Calculated properties

When ZrRh2Ir [P4/mmm] is calculated with r²SCAN, the states at the Fermi level per eV per atom of its element (Zr 4d) is 0.51, the states at the Fermi level per eV per atom of its element (Rh 4d) is 0.60 and the states at the Fermi level per eV per atom of its element (Ir 5d) is 0.70.
When Fe2RhPd3 [Cmmm] is calculated with r²SCAN, the states at the Fermi level per eV per atom of its element (Fe 3d) is 0.53, the states at the Fermi level per eV per atom of its element (Rh 4d) is 0.58 and the states at the Fermi level per eV per atom of its element (Pd 4d) is 0.24.
We ran r²SCAN on Sr2Pt2Ge [C2/c] and found that its states at the Fermi level per eV per atom of its element (Sr 4d) is 0.36, its states at the Fermi level per eV per atom of its element (Pt 5d) is 0.26, its states at the Fermi level per eV per atom of its element (Ge 4s) is 0.030 and its states at the Fermi level per eV per atom of its element (Ge 4p) is 0.66.
We ran r2SCAN+rVV10 on Y5Sb2P [Pnma] and found that its states at the Fermi level per eV per atom of its element (Y 4d) is 0.72, its states at the Fermi level per eV per atom of its element (Sb 5s) is 0.005, its states at the Fermi level per eV per atom of its element (Sb 5p) is 0.058 and its states at the Fermi level per eV per atom of its element (P 3p) is 0.068.